Computed values

At the AM05 level, SrAuAs in P-6m2, #187 (at the lattice parameters of SrAuP) shows a DOS near EF (about ±0.2 eV) of 0.301 states/eV per atom and an average vF of 4.315 10⁵ m/s.
At the GFN1-xTB (tight binding) level, Sn5Ge2Si3 in Imm2 (remark: without LO-TO splitting) shows a highest optical phonon frequency at Γ of 420 cm⁻¹.
According to HSE06 hybrid DFT, ordered Al0.75In0.25Se in Pm-3m, #221 (+1.6% uniaxial deformation along [110]) has an energy difference ΔE with respect to the unstrained lattice of 0.789 meV atom⁻¹ and an axial stress under uniaxial loading (tensile positive) of 0.882 GPa.
According to MACE-MPA-0 (machine-learned potential), Y6NbSe12 in R-3, #148 has a bulk elastic modulus of 43 GPa.